monoclinic CoSO3·H2O (space group P21/c, no. 14) by r²SCAN+rVV10 -> V/N 10.0 Å³ per atom